Simulation summary

Crystal & System & Functional & Remark & Total EI cross section (10 eV) [Å²] & Total EI cross section (12 eV) [Å²] & Total EI cross section (15 eV) [Å²] & Total EI cross section (20 eV) [Å²] & Total EI cross section (30 eV) [Å²] & Total EI cross section (50 eV) [Å²] \\
\hline
gaseous NiH(dmap) & name: (1-dimethylamino-2-propoxo)hydridonickel & binary-encounter-Bethe (BEB) theory on Hartree-Fock orbitals with an ωB97M-V threshold & not checked against measurements; its ionization threshold is unsure; Hartree-Fock's electronic state may differ from DFT's & 0.144 & 0.616 & 1.96 & 5.43 & 11.1 & 16.6 \\
gaseous TiCpBr3 & name: tribromo(cyclopentadienyl)titanium & binary-encounter-Bethe (BEB) theory on Hartree-Fock orbitals with an ωB97M-V threshold & not checked against measurements; Hartree-Fock's electronic state may differ from DFT's & 0.193 & 1.19 & 4.72 & 10.4 & 17.9 & 23.7 \\